Relaxed structures from a DFT study of CoCl2 adsorbed on Al/Co-terminated CoAl(110) precovered with 6.6 CH3 per nm²

They can include metastable forms and reference structures, such as a clean host or a free molecule. Learned potentials proposed many of the starting structures, and made any amorphous part.

A slab (Al32C6Cl2Co33H18, net moment 1.5 μB), relaxed in rev-vdW-DF2 with the first 32 atoms held:
91
Lattice="9.8332 0 0 -3.2777 9.2708 0 0 0 22.5" pbc="T T F"
Al 0 0 6
Co 2.458 0 6
Al 4.917 0 6
Co 7.375 0 6
Co -0.819 2.318 6
Al 1.639 2.318 6
Co 4.097 2.318 6
Al 6.555 2.318 6
Al -1.639 4.635 6
Co 0.819 4.635 6
Al 3.278 4.635 6
Co 5.736 4.635 6
Co -2.458 6.953 6
Al 0 6.953 6
Co 2.458 6.953 6
Al 4.917 6.953 6
Co 0.819 1.159 8.007
Al 3.278 1.159 8.007
Co 5.736 1.159 8.007
Al 8.194 1.159 8.007
Al 0 3.477 8.007
Co 2.458 3.477 8.007
Al 4.917 3.477 8.007
Co 7.375 3.477 8.007
Co -0.819 5.794 8.007
Al 1.639 5.794 8.007
Co 4.097 5.794 8.007
Al 6.555 5.794 8.007
Al -1.639 8.112 8.007
Co 0.819 8.112 8.007
Al 3.278 8.112 8.007
Co 5.736 8.112 8.007
Co 2.424 0.024 10.005
Al 4.899 0.003 10.027
Al 9.817 0.014 10.014
Al 1.621 2.328 10.014
Co 4.101 2.299 9.993
Al 6.544 2.327 10.034
Co 8.977 2.344 9.998
Co 0.83 4.632 9.996
Al 3.266 4.645 10.043
Co 5.72 4.646 9.992
Al 8.182 4.643 10.034
Co -2.439 6.955 9.993
Al -0.008 6.969 10.027
Co 2.443 6.964 10.024
Al 4.904 6.961 10.043
Co 4.104 9.262 9.996
Co 5.709 1.137 11.97
Co 0.712 1.235 12.02
Al 8.14 1.189 12.024
Co 2.402 3.447 11.968
Al 4.837 3.448 11.969
Al -0.047 3.518 12.023
Co -0.808 5.827 11.97
Al 1.584 5.818 12.044
Al 6.556 5.879 11.969
Al 3.237 8.155 12.044
Co 5.745 8.175 11.968
Al 3.211 1.187 12.063
Co 7.315 3.519 12.081
Co 4.032 5.84 12.103
Al -1.688 8.165 12.063
Co 0.728 8.177 12.06
Co 5.673 4.68 13.71
C 6.536 0.487 13.763
C 3.099 2.728 13.794
C 0.081 5.266 13.763
C 6.654 7.758 13.795
C 0.345 1.494 14.009
C 0.588 8.276 14.086
H 7.463 0.903 14.196
H 5.718 1.065 14.229
H 2.91 1.732 14.241
H 4.086 3.034 14.192
H -0.001 4.253 14.196
H 1.021 5.665 14.203
H -0.736 5.844 14.229
H 6.694 6.725 14.191
H -2.3 8.266 14.24
H 3.196 8.739 14.203
H 2.356 3.396 14.262
H 5.78 8.237 14.268
H 9.252 1.079 14.432
H 0.431 2.506 14.431
Cl 7.323 3.514 14.408
Cl 3.985 5.873 14.39
H 3.968 0.014 14.511
H 1.163 0.914 14.464
H 1.422 7.687 14.507
H -0.329 7.844 14.512

A slab (Al32C6Cl2Co33H18, net moment 3.6 μB), relaxed in rev-vdW-DF2 with the first 32 atoms held:
91
Lattice="9.8332 0 0 -3.2777 9.2708 0 0 0 22.5" pbc="T T F"
Al 0 0 6
Co 2.458 0 6
Al 4.917 0 6
Co 7.375 0 6
Co -0.819 2.318 6
Al 1.639 2.318 6
Co 4.097 2.318 6
Al 6.555 2.318 6
Al -1.639 4.635 6
Co 0.819 4.635 6
Al 3.278 4.635 6
Co 5.736 4.635 6
Co -2.458 6.953 6
Al 0 6.953 6
Co 2.458 6.953 6
Al 4.917 6.953 6
Co 0.819 1.159 8.007
Al 3.278 1.159 8.007
Co 5.736 1.159 8.007
Al 8.194 1.159 8.007
Al 0 3.477 8.007
Co 2.458 3.477 8.007
Al 4.917 3.477 8.007
Co 7.375 3.477 8.007
Co -0.819 5.794 8.007
Al 1.639 5.794 8.007
Co 4.097 5.794 8.007
Al 6.555 5.794 8.007
Al -1.639 8.112 8.007
Co 0.819 8.112 8.007
Al 3.278 8.112 8.007
Co 5.736 8.112 8.007
Al 0.013 0.01 10.012
Al 4.926 0.017 10.005
Co 7.348 0.015 10.003
Co -0.796 2.303 10.019
Al 1.645 2.324 10.034
Co 4.08 2.32 10.027
Al 6.561 2.323 10.026
Al -1.635 4.639 10.027
Co 0.789 4.645 10.027
Al 3.275 4.647 10.024
Co 5.756 4.623 9.987
Al -0.016 6.942 9.99
Co 2.464 6.94 10.01
Al 4.915 6.962 10.021
Co 7.344 6.967 9.995
Co -0.803 9.257 9.989
Co 0.848 8.119 11.921
Al 8.219 1.117 12.021
Co 0.895 1.177 11.999
Co 2.481 3.546 11.997
Al 4.92 3.506 12.004
Co 7.404 3.514 11.981
Co 4.163 5.82 11.996
Al 6.528 5.808 12.035
Co -0.813 5.886 12.002
Co 5.772 8.177 11.967
Al 3.246 1.138 12.102
Co 5.738 1.186 12.076
Al -0.001 3.474 12.094
Al 1.655 5.784 12.094
Al -1.63 8.098 12.054
Al 3.315 8.091 12.05
C 8.532 3.514 13.818
Co 1.768 8.878 13.822
C 1.676 1.166 13.918
H 7.411 3.582 13.894
C 2.076 4.336 13.88
C 4.985 5.646 13.893
C -1.179 6.682 13.886
C 5.338 8.884 13.867
H 8.456 0.656 14.221
H 2.059 5.389 14.244
H -1.325 7.729 14.224
H 2.637 1.581 14.285
Cl 5.534 1.808 14.313
H 5.013 4.639 14.341
H 5.886 6.164 14.273
H 4.491 8.339 14.317
H 1.58 0.197 14.428
H 0.923 1.841 14.353
H 8.809 2.599 14.363
H 1.199 3.875 14.356
H 2.979 3.922 14.353
H -0.943 4.372 14.397
H -2.007 6.13 14.361
H 4.152 6.202 14.357
H -0.24 6.421 14.393
H 6.261 8.574 14.381
Cl 1.842 7.648 15.566

A slab (Al32C6Cl2Co33H18, net moment 3.3 μB), relaxed in rev-vdW-DF2 with the first 32 atoms held:
91
Lattice="9.8332 0 0 -3.2777 9.2708 0 0 0 22.5" pbc="T T F"
Al 0 0 6
Co 2.458 0 6
Al 4.917 0 6
Co 7.375 0 6
Co -0.819 2.318 6
Al 1.639 2.318 6
Co 4.097 2.318 6
Al 6.555 2.318 6
Al -1.639 4.635 6
Co 0.819 4.635 6
Al 3.278 4.635 6
Co 5.736 4.635 6
Co -2.458 6.953 6
Al 0 6.953 6
Co 2.458 6.953 6
Al 4.917 6.953 6
Co 0.819 1.159 8.007
Al 3.278 1.159 8.007
Co 5.736 1.159 8.007
Al 8.194 1.159 8.007
Al 0 3.477 8.007
Co 2.458 3.477 8.007
Al 4.917 3.477 8.007
Co 7.375 3.477 8.007
Co -0.819 5.794 8.007
Al 1.639 5.794 8.007
Co 4.097 5.794 8.007
Al 6.555 5.794 8.007
Al -1.639 8.112 8.007
Co 0.819 8.112 8.007
Al 3.278 8.112 8.007
Co 5.736 8.112 8.007
Al 0.001 0.01 10.021
Al 4.919 0.019 10.015
Co 7.354 0.014 10.012
Co -0.807 2.307 9.999
Al 1.627 2.323 10.024
Co 4.071 2.327 10.026
Al 6.542 2.315 10.041
Al 3.266 4.648 10.026
Co 5.752 4.623 10
Al 8.187 4.64 10.032
Co 0.797 4.654 9.992
Al -0.016 6.947 9.997
Co 2.463 6.952 10.014
Al 4.913 6.958 10.033
Co 7.357 6.968 9.988
Co -0.81 9.263 9.982
Co 0.801 8.139 11.934
Co 0.817 1.178 11.973
Al 8.181 1.182 12.047
Al -0.036 3.514 12.039
Co 2.397 3.531 12.012
Al 4.876 3.525 12.038
Co 7.371 3.471 11.977
Co 4.101 5.788 11.981
Al 6.53 5.822 12.041
Co -0.855 5.862 12.038
Al -1.661 8.139 12.049
Co 5.737 8.161 12.023
Al 3.192 1.168 12.079
Co 5.658 1.178 12.103
Al 1.607 5.814 12.088
Al 3.331 8.104 12.068
C 1.643 0.729 13.824
C 8.166 2.899 13.805
C 4.935 5.207 13.794
Co 1.809 8.653 13.853
C 2.1 3.858 14.002
C 5.568 8.284 14.05
C -0.965 6.017 14.065
H 8.08 1.882 14.24
H -0.732 3.306 14.238
H 4.889 4.186 14.224
H 5.874 5.624 14.212
H 2.571 1.163 14.251
H 0.821 1.294 14.294
H 7.352 3.476 14.275
H 4.122 5.775 14.282
H -1.672 8.981 14.253
Cl 5.308 1.556 14.37
H 2.971 3.337 14.432
H 1.21 3.384 14.443
H 2.128 4.884 14.406
H 8.943 0.023 14.474
H -0.133 5.441 14.501
H -1.896 5.601 14.482
H -0.842 7.031 14.471
H 6.4 7.697 14.478
H 4.637 7.861 14.452
Cl 2.003 7.3 15.484

A slab (Al32C6Cl2Co33H18, net moment 2.3 μB), relaxed in rev-vdW-DF2 with the first 32 atoms held:
91
Lattice="9.8332 0 0 -3.2777 9.2708 0 0 0 22.5" pbc="T T F"
Al 0 0 6
Co 2.458 0 6
Al 4.917 0 6
Co 7.375 0 6
Co -0.819 2.318 6
Al 1.639 2.318 6
Co 4.097 2.318 6
Al 6.555 2.318 6
Al -1.639 4.635 6
Co 0.819 4.635 6
Al 3.278 4.635 6
Co 5.736 4.635 6
Co -2.458 6.953 6
Al 0 6.953 6
Co 2.458 6.953 6
Al 4.917 6.953 6
Co 0.819 1.159 8.007
Al 3.278 1.159 8.007
Co 5.736 1.159 8.007
Al 8.194 1.159 8.007
Al 0 3.477 8.007
Co 2.458 3.477 8.007
Al 4.917 3.477 8.007
Co 7.375 3.477 8.007
Co -0.819 5.794 8.007
Al 1.639 5.794 8.007
Co 4.097 5.794 8.007
Al 6.555 5.794 8.007
Al -1.639 8.112 8.007
Co 0.819 8.112 8.007
Al 3.278 8.112 8.007
Co 5.736 8.112 8.007
Al 0.002 0.027 10.025
Al 1.622 2.319 9.969
Co 4.096 2.299 9.957
Al 6.543 2.307 10.008
Co 8.987 2.345 10.032
Al 3.276 4.628 10.031
Co 5.734 4.639 10.02
Co 0.808 4.66 10.027
Co 2.475 6.937 10.001
Co -2.452 6.969 10.034
Co -0.82 9.252 9.987
Al 1.649 9.253 9.957
Co 4.109 9.268 9.99
Al -1.648 4.668 10.079
Al 4.92 6.945 10.058
Al 0.002 6.953 10.066
Co 5.645 1.085 11.91
Co 2.358 3.4 11.923
Co 0.907 8.208 11.934
Al 3.237 1.156 11.962
Co 0.817 1.285 11.958
Al 4.79 3.382 11.996
Co 7.24 3.459 12.015
Al -0.065 3.578 12.04
Al 3.344 8.088 12.011
Co 5.75 8.212 12.026
Al 8.199 1.162 12.07
Co 4.071 5.694 12.09
Al 1.696 5.818 12.06
Al 6.53 5.882 12.054
Al -1.642 8.161 12.06
Co -0.764 5.89 12.25
C 2.065 2 13.598
C 2.088 8.973 13.585
Co 6.018 4.352 13.782
H 5.44 0.784 13.874
H 1.066 1.6 13.927
C -0.214 4.689 13.944
C 3.079 5.863 13.912
H 2.112 3.04 13.992
C -1.132 7.231 13.953
C 5.666 8.473 14.049
H 1.124 8.633 14.017
Cl 7.511 2.419 14.118
H -0.008 3.599 14.078
H -1.432 8.296 14.109
H 2.822 1.439 14.187
H 2.101 6.336 14.156
H 2.866 8.474 14.196
H 3.096 4.904 14.444
H 3.814 6.518 14.406
H -1.123 4.822 14.539
H 0.627 5.166 14.463
H -1.902 6.675 14.504
H -0.174 7.153 14.479
H 5.782 7.47 14.487
H 4.737 8.897 14.464
H 6.468 9.109 14.453
Cl 5.818 5.087 15.774

A slab (Al32C6Cl2Co33H18, net moment 3.3 μB), relaxed in rev-vdW-DF2 with the first 32 atoms held:
91
Lattice="9.8332 0 0 -3.2777 9.2708 0 0 0 22.5" pbc="T T F"
Al 0 0 6
Co 2.458 0 6
Al 4.917 0 6
Co 7.375 0 6
Co -0.819 2.318 6
Al 1.639 2.318 6
Co 4.097 2.318 6
Al 6.555 2.318 6
Al -1.639 4.635 6
Co 0.819 4.635 6
Al 3.278 4.635 6
Co 5.736 4.635 6
Co -2.458 6.953 6
Al 0 6.953 6
Co 2.458 6.953 6
Al 4.917 6.953 6
Co 0.819 1.159 8.007
Al 3.278 1.159 8.007
Co 5.736 1.159 8.007
Al 8.194 1.159 8.007
Al 0 3.477 8.007
Co 2.458 3.477 8.007
Al 4.917 3.477 8.007
Co 7.375 3.477 8.007
Co -0.819 5.794 8.007
Al 1.639 5.794 8.007
Co 4.097 5.794 8.007
Al 6.555 5.794 8.007
Al -1.639 8.112 8.007
Co 0.819 8.112 8.007
Al 3.278 8.112 8.007
Co 5.736 8.112 8.007
Al 0.001 0.01 10.021
Al 4.919 0.018 10.015
Co 7.354 0.013 10.012
Co -0.807 2.306 9.999
Al 1.627 2.322 10.023
Co 4.07 2.326 10.027
Al 6.543 2.314 10.041
Al 3.266 4.648 10.025
Co 5.752 4.622 10
Al 8.187 4.64 10.032
Co 0.797 4.654 9.992
Al -0.016 6.946 9.997
Co 2.463 6.951 10.015
Al 4.913 6.957 10.034
Co 7.356 6.967 9.987
Co -0.811 9.262 9.982
Co 0.801 8.137 11.934
Co 0.816 1.178 11.972
Al 8.182 1.181 12.047
Al -0.036 3.514 12.039
Co 2.397 3.53 12.011
Al 4.878 3.525 12.037
Co 7.371 3.47 11.976
Co 4.101 5.786 11.981
Al 6.531 5.821 12.041
Co -0.855 5.862 12.038
Al -1.661 8.138 12.048
Co 5.738 8.16 12.023
Al 3.193 1.166 12.079
Co 5.659 1.177 12.104
Al 1.607 5.812 12.089
Al 3.332 8.102 12.068
C 1.645 0.728 13.822
C 8.161 2.9 13.807
C 4.932 5.199 13.794
Co 1.81 8.651 13.854
C 2.09 3.862 13.998
C -0.97 6.02 14.065
C 5.574 8.274 14.051
H 8.078 1.883 14.241
H -0.737 3.309 14.239
H 4.886 4.177 14.222
H 5.872 5.614 14.213
H 2.57 1.165 14.252
H 0.82 1.292 14.289
H 7.347 3.475 14.28
H 4.12 5.767 14.283
H -1.669 8.981 14.252
Cl 5.307 1.555 14.371
H 2.963 3.341 14.427
H 1.201 3.385 14.437
H 2.117 4.887 14.405
H 8.949 0.013 14.476
H -0.141 5.441 14.504
H -1.903 5.609 14.481
H -0.842 7.034 14.47
H 6.407 7.686 14.477
H 4.643 7.851 14.452
Cl 2.006 7.301 15.487

A slab (Al32C6Cl2Co33H18, net moment 1.5 μB), relaxed in rev-vdW-DF2 with the first 32 atoms held:
91
Lattice="9.8332 0 0 -3.2777 9.2708 0 0 0 22.5" pbc="T T F"
Al 0 0 6
Co 2.458 0 6
Al 4.917 0 6
Co 7.375 0 6
Co -0.819 2.318 6
Al 1.639 2.318 6
Co 4.097 2.318 6
Al 6.555 2.318 6
Al -1.639 4.635 6
Co 0.819 4.635 6
Al 3.278 4.635 6
Co 5.736 4.635 6
Co -2.458 6.953 6
Al 0 6.953 6
Co 2.458 6.953 6
Al 4.917 6.953 6
Co 0.819 1.159 8.007
Al 3.278 1.159 8.007
Co 5.736 1.159 8.007
Al 8.194 1.159 8.007
Al 0 3.477 8.007
Co 2.458 3.477 8.007
Al 4.917 3.477 8.007
Co 7.375 3.477 8.007
Co -0.819 5.794 8.007
Al 1.639 5.794 8.007
Co 4.097 5.794 8.007
Al 6.555 5.794 8.007
Al -1.639 8.112 8.007
Co 0.819 8.112 8.007
Al 3.278 8.112 8.007
Co 5.736 8.112 8.007
Al 0.012 0.007 10.046
Co 2.472 0.004 9.999
Co 7.393 0.002 10.013
Co -0.816 2.315 9.993
Al 1.635 2.312 9.978
Co 4.102 2.312 9.994
Al 6.553 2.318 9.982
Co 0.803 4.635 9.986
Al 3.254 4.639 10.024
Co 5.718 4.64 9.989
Al 8.171 4.639 10.022
Co 2.446 6.965 10.011
Co 7.369 6.961 10.015
Al 4.93 0.01 10.052
Al -0.013 6.958 10.055
Al 4.901 6.955 10.059
Co 2.312 3.437 11.924
Co 7.228 3.462 11.937
Co 0.845 1.282 11.985
Co 5.77 1.298 11.987
Al -0.117 3.555 12.049
Al 4.798 3.555 12.041
Co -0.914 5.784 12.016
Al 1.563 5.786 12.035
Co 3.988 5.775 12.036
Co 5.735 8.139 12.05
Al 3.328 1.155 12.054
Al 8.24 1.187 12.054
Al 6.489 5.794 12.051
Co 0.819 8.133 12.073
Al 3.257 8.145 12.066
Al -1.632 8.154 12.061
C 2.084 2.046 13.581
C 7.006 2.103 13.593
H 6.01 8.454 13.803
H 2.111 3.125 13.893
H 7.028 3.2 13.867
C 4.486 4.908 13.896
C -0.281 5.016 13.856
H 1.1 1.667 13.971
H 6.034 1.72 13.999
C 0.476 8.355 14.074
H 2.838 1.545 14.221
H 7.795 1.657 14.234
H 4.484 3.829 14.183
H -0.37 3.972 14.238
H 0.678 5.371 14.28
H 3.61 5.304 14.435
H 5.397 5.299 14.381
H -1.087 5.559 14.379
H 0.912 7.445 14.514
H -0.563 8.402 14.451
H 1.017 9.211 14.509
C 5.238 8.221 14.63
H 4.896 7.189 14.654
H 4.425 8.952 14.688
Co 6.486 8.541 16.02
Cl -0.288 1.367 16.175
Cl 7.218 6.573 16.179

A slab (Al32C6Co32H18), relaxed in rev-vdW-DF2 with the first 32 atoms held:
88
Lattice="9.8332 0 0 -3.2777 9.2708 0 0 0 22.5" pbc="T T F"
Al 0 0 6
Co 2.458 0 6
Al 4.917 0 6
Co 7.375 0 6
Co -0.819 2.318 6
Al 1.639 2.318 6
Co 4.097 2.318 6
Al 6.555 2.318 6
Al -1.639 4.635 6
Co 0.819 4.635 6
Al 3.278 4.635 6
Co 5.736 4.635 6
Co -2.458 6.953 6
Al 0 6.953 6
Co 2.458 6.953 6
Al 4.917 6.953 6
Co 0.819 1.159 8.007
Al 3.278 1.159 8.007
Co 5.736 1.159 8.007
Al 8.194 1.159 8.007
Al 0 3.477 8.007
Co 2.458 3.477 8.007
Al 4.917 3.477 8.007
Co 7.375 3.477 8.007
Co -0.819 5.794 8.007
Al 1.639 5.794 8.007
Co 4.097 5.794 8.007
Al 6.555 5.794 8.007
Al -1.639 8.112 8.007
Co 0.819 8.112 8.007
Al 3.278 8.112 8.007
Co 5.736 8.112 8.007
Al 0.003 0.005 10.03
Co 2.466 0.003 9.988
Co 7.37 0.001 9.989
Co -0.811 2.309 10.003
Al 1.641 2.327 10.034
Co 4.07 2.332 9.993
Al 6.553 2.312 10.018
Al 3.281 4.64 10.037
Co 5.753 4.623 9.993
Co 0.806 4.652 9.993
Co 2.479 6.929 9.995
Al 0 6.957 10.02
Al 4.92 6.954 10.031
Co 7.361 6.954 10.005
Al 1.638 9.268 10.003
Al 8.193 4.635 10.071
Co 5.704 1.149 11.923
Co 0.843 8.115 11.925
Co 0.849 1.187 11.995
Al -0.018 3.51 12.028
Co 2.456 3.513 12.016
Al 4.918 3.478 12.035
Co 4.143 5.813 12.01
Al -1.64 8.148 12.027
Co 5.74 8.133 11.99
Al 3.275 1.145 12.099
Al 8.197 1.114 12.063
Co 7.353 3.374 12.067
Al 1.643 5.778 12.08
Al 6.563 5.755 12.068
Co -0.799 5.891 12.07
Al 3.266 8.124 12.062
C 1.567 0.781 13.894
C 1.948 4.034 13.935
C 4.858 5.527 13.916
C 5.14 8.761 13.874
C 7.247 3.142 14.093
C -0.68 6.125 14.096
H 8.44 0.531 14.261
H 2.508 1.206 14.299
H 4.778 4.515 14.348
H 1.979 5.068 14.332
H 5.816 5.93 14.304
H 4.207 8.343 14.297
H -1.738 9.021 14.298
H 0.757 1.34 14.393
H 2.8 3.518 14.406
H 1.029 3.591 14.356
H 4.08 6.148 14.39
H 5.983 8.259 14.38
H 6.457 2.468 14.465
H 8.2 2.761 14.503
H 7.091 4.131 14.546
H -0.534 5.133 14.548
H -1.625 6.522 14.507
H 0.119 6.789 14.465
